{"compound": "gas-phase reaction NbI3 → NbI2 + I", "method": "a collision-limit estimate on r²SCAN-D4//PBE0-D3(BJ) with Lindemann falloff", "remark": "not checked against measurements", "log10 of an upper bound on the rate constant in s⁻¹ (300 °C, in 100 Pa of N2)": -12.9}
{"compound": "Ru", "space_group": "P63/mmc", "system": "nickel on a ruthenium site at a coherent twin boundary (CTB) on (10-11)", "method": "r2SCAN meta-GGA", "Bader charge of Ni (on the tighter site in the fault plane) [e]": -0.02, "distance from Ni to its nearest atom (on the tighter site in the fault plane) [Å]": 2.512, "Bader charge of Ni (far from the fault) [e]": 0.01, "distance from Ni to its nearest atom (far from the fault) [Å]": 2.633, "relaxation volume (far from the fault) [Å³]": -2.4}
{"compound": "Cu(111) under 1.5% of biaxial tension", "method": "r²SCAN+rVV10", "d-band centre of top-layer Cu relative to the Fermi level [eV]": -2.57}
{"compound": "an O vacancy near the interface of amorphous SiO2 on amorphous InGaZnO4 (model 2)", "system": "3.4 Å into the amorphous InGaZnO4 from interface 2, at a site bonded to 1 Ga + 1 In + 1 Zn, Fermi level at the VBM of amorphous InGaZnO4, against O2 molecules", "method": "r2SCAN meta-GGA", "remark": "one site in one model; not checked against measurements", "formation energy (charge +1) [eV]": 2.96, "formation energy (charge 0) [eV]": 4.21}
{"compound": "amorphous In-Ga-Zn-O (In:Ga:Zn = 3:1:1)", "system": "In atom (bonded to 6 O at 2.10 to 2.35 Å), pristine, quenched model 2", "method": "HSE06 on r²SCAN geometries", "remark": "such values missed their lab check, which had only other elements; a learned potential made the glass", "quadrupole coupling C_Q of ¹¹⁵In [MHz]": -280}
{"compound": "3C-SiC:Al (F-43m, 1.56% of C sites, [Al] = 7.6×10²⁰ cm⁻³)", "system": "periodic dopants in charge state q = 0, undoped lattice parameters from r2SCAN, w/o SOC", "method": "LAK on r²SCAN geometries", "remark": "not checked against measurements", "theoretical change in the band gap on doping (between the host-like band edges) [eV]": 0.106}
{"compound": "amorphous In-Ga-Zn oxide (In:Ga:Zn = 4:1:1)", "system": "O atom (bonded to 2 In and 1 Ga; to 2 In, 1 Ga and 1 Zn without the defect; 2.81 Å from the defect) at an O vacancy holding two H (charge +2; as one H on metal and a hydroxyl; the missing O was bonded to 2 In, 1 Ga and 1 Zn; nearest metals In at 1.6 Å, Ga at 2.4 Å, In at 2.5 Å, Zn at 2.8 Å and In at 3.7 Å)", "method": "r2SCAN meta-GGA", "remark": "such values missed their lab check; a learned potential made the glass", "quadrupole coupling C_Q of ¹⁷O [MHz]": 4.85, "field-gradient asymmetry η": 0.63}
{"compound": "hydroxylated m-ZrO2(-111) with 4.5 × 10¹⁴ bridging OH/cm²", "system": "MoCl5 adsorbed on a full inhibitor layer of acetylacetone (enol) (bound by Hacac + OH* → C5H7O2* + H2O; 3.0 per nm²), surface cell area 1.33 nm²", "method": "transition-state theory on rev-vdW-DF2//r²SCAN+rVV10", "remark": "not checked against measurements; the adsorbed precursor is ionized, so this holds only at about one per cell; with estimated vibrations", "log10 of the rate constant of molecular desorption in s⁻¹ (250 °C)": 13.0}
{"compound": "reduced-density amorphous InGaZnO4 (ρ = 5.53 g cm⁻³)", "system": "O atom (bonded to 1 In, 1 Ga and 1 Zn; 2.71 Å from the defect) at an O vacancy holding one H (charge +1; as H on metal; the missing O was bonded to 1 In, 1 Ga and 2 Zn; nearest metals Ga at 1.9 Å, Zn at 2.0 Å, In at 2.3 Å, Zn at 2.6 Å and Ga at 3.5 Å)", "method": "LAK on r²SCAN geometries", "remark": "such values missed their lab check; a learned potential made the glass", "quadrupole coupling C_Q of ¹⁷O [MHz]": 5.34}
{"compound": "HF adsorbed on TiN(111), with a full layer of O in the places of the next N", "system": "coverage 1.08 per nm², intact", "method": "RPA@PBEsol//r²SCAN+rVV10", "remark": "not checked against measurements; an idealized termination", "adsorption energy (negative if bound) [eV]": -0.13}
{"compound": "Mo(PF3)6* → Mo(PF3)5* + PF3* on the Si-terminated (10-11) surface of hexagonal MoSi2", "method": "harmonic transition-state theory on RPBE//rev-vdW-DF2", "remark": "the reactant is unbound in this method, so this means little", "log10 of the forward rate constant in s⁻¹ (200 °C)": -1.9, "log10 of the forward rate constant in s⁻¹ (300 °C)": 0.8, "log10 of the forward rate constant in s⁻¹ (400 °C)": 2.7}
{"compound": "bixbyite Sc2O3", "system": "point defect Zr_{Sc}, at the 8a Wyckoff position, CN = 6 (O), d_avg = 2.12 Å, growth conditions most favourable for incorporation, Δμ(Zr) = -0.41 eV, Δμ(Sc) = -1.53 eV, zero = pure element", "method": "r²SCAN with HSE06 band edges + a polaron self-interaction correction", "remark": "not checked against measurements", "formation energy with Fermi level at valence band top (charge 0) [eV]": 0.72}
{"compound": "CaNi2Si2", "space_group": "I4/mmm", "system": "r2SCAN structure", "method": "DFT (PBEsol)", "product ρλ of resistivity and mean free path (constant mean free path, along a) [×10⁻¹⁶ Ω m²]": 8.73, "product ρλ of resistivity and mean free path (constant mean free path, along c) [×10⁻¹⁶ Ω m²]": 11.1, "product ρλ of resistivity and mean free path (constant mean free path, from the conductivity's mean over directions) [×10⁻¹⁶ Ω m²]": 9.39}
{"compound": "gaseous AlO2", "system": "name: aluminium dioxide", "method": "binary-encounter-Bethe (BEB) theory on Hartree-Fock orbitals with an ωB97M-V threshold", "remark": "not checked against measurements", "electron-impact ionization rate coefficient (Maxwellian electrons, kT = 2 eV) [m³/s]": 1.1e-16, "electron-impact ionization rate coefficient (Maxwellian electrons, kT = 3 eV) [m³/s]": 9.5e-16, "electron-impact ionization rate coefficient (Maxwellian electrons, kT = 5 eV) [m³/s]": 6.6e-15, "electron-impact ionization rate coefficient (Maxwellian electrons, kT = 10 eV) [m³/s]": 3.6e-14}
{"compound": "aqueous acid attack by H3O⁺ on cluster-modeled ZrO2 (Zr(OH)2F-OZr(OH)3) with hydrolytic Zr-O bond rupture", "system": "hydrolysis reaction, 3 additional explicit waters, etchant concentration 1 mol/L", "method": "ωB97M-V/C-PCM//B3LYP-D4", "remark": "this method missed its lab check; includes the metal's uptake of water; the metal may hold too few waters; forms with a further bridge, which can be much lower, were left out", "Gibbs energy of the reactant complex relative to the separated reactants (25 °C) [kJ/mol]": -158.2, "Gibbs energy of the transition state relative to the separated reactants (Zr-O breaks, 25 °C) [kJ/mol]": -90.1, "Gibbs energy of the product complex relative to the separated reactants (25 °C) [kJ/mol]": -116.8}
{"compound": "4H-SiC", "system": "point defect Hf_{C}, 4H phase, 1×10²⁰ cm⁻³ of off-center Hf_C(h) in the +2 charge state, akin to a vacancy-interstitial complex, without electron-phonon scattering", "method": "HSE06 (partly with r²SCAN force constants) + T-matrix and Boltzmann transport", "remark": "the same calculation in r2SCAN missed its lab check on dopants that give free carriers; the defect's scattering is probably a little low; from a small supercell, whose images affect the defect strongly", "mean phonon-defect scattering rate (2 THz) [ns⁻¹]": 5.0, "mean phonon-defect scattering rate (3 THz) [ns⁻¹]": 130, "mean phonon-defect scattering rate (4 THz) [ns⁻¹]": 390, "mean phonon-defect scattering rate (6 THz) [ns⁻¹]": 190, "mean phonon-defect scattering rate (8 THz) [ns⁻¹]": 250, "mean phonon-defect scattering rate (12 THz) [ns⁻¹]": 230}